According to DFT (LDA), BaCuGe3 (I4mm) (remark: doubtful: it includes the strain energy of another functional's geometry) has a formation energy of -0.4 eV per atom.
According to PET-OMat-S (machine-learned potential), Sc3RuLiAg (I4/mmm) has a V/N of 19 Å³ per atom.
According to DFT-PBEsol, Pt2InGa (P4/mmm) has a density of states N(E) averaged over approximately EF ± 0.2 eV of 0.408 states/eV per atom, an elastic stiffness coefficient c11 of 172.2 GPa, an elastic stiffness coefficient c12 of 189.1 GPa, an elastic stiffness coefficient c13 of 148.6 GPa, an elastic stiffness coefficient c33 of 215.1 GPa and an elastic stiffness coefficient c44 of 23.03 GPa.
According to DFT-PBEsol, Ga3AlP2Sb2 (R3m) (under uniaxial strain of +1.2% in the [11-20] direction) has a lowest Γ-point phonon frequency excluding acoustic modes (imaginary reported as negative) of 38.59 cm^-1.
According to MACE-MPA-0+D3(BJ) (machine-learned potential), InGa5As6 (P3m1) has an elastic stiffness coefficient c44 of 26.50 GPa, a Voigt-Reuss-Hill Poisson ratio ν_VRH of 0.302, an estimated Vickers hardness (empirical correlation) of 4.681 GPa, a polycrystalline longitudinal sound velocity of 4.535 km/s, a polycrystalline shear wave velocity of 2.416 km/s and an elastic Debye temperature θD of 279.4 K.
According to rVV10, LaHBrI (R3m) (0.5 GPa) (remark: without LO-TO splitting) has an ω_max(Γ) of 947 cm^-1.
At the DFT-PBEsol level, Sc6As3TeSe2 (C2/m) shows a density of states N(E) averaged over approximately EF ± 0.4 eV of 0.425 states/eV per atom.
At the PET-OMat-S (machine-learned potential) level, In2GaP3 (I-4m2) (4 GPa) shows a mean phonon thermal conductivity κph at a temperature of 300 K of 35.66 W/(m·K), a lattice thermal conductivity perpendicular to the c axis at 300 K of 39.57 W/(m·K) and an orientation-averaged phonon thermal conductivity at 300 K for isotopically pure material of 36.33 W/(m·K).
At the DFT (LDA) level, SnSi7 (Amm2) (under uniaxial strain of +0.75% in the [001] direction) (remark: doubtful: the gap is so narrow that the bands may be crossed or inverted) shows a computed energy band gap of 0.1 eV.
At the DFT-r2SCAN level, In5Al3Sb8 (R3m) (remark: without LO-TO splitting) shows an ω_max(Γ) of 320 cm^-1.
At the DFT-r2SCAN level, ZrNi4Cu (F-43m) shows a formation energy of -0.3 eV per atom.
According to DFT-r2SCAN, ZnGa2Te4 (zinc gallium telluride) (P-42m) (lattice parameters set to ZnAl2Te4 values) has an average nearest-neighbor distance of 2.654 angstrom and a mean bond length between the Ga site and its 4 nearest neighbours of 2.653 angstrom.